formula & space group & system & functional & remark & formation energy with Fermi level in mid gap [eV] \\
\hline
MgScGaO4 & Imma & Sc vacancy, in the growth that favours it most & r2SCAN with HSE06 band edges & - & 3.37 \\
Cd8Te7Se & F-43m & Se on Cd's site, site 16e at 0.13 0.13 0.13, in the growth that favours it most & r2SCAN+rVV10 with HSE06 band edges & further charges may be stable & 1.83 \\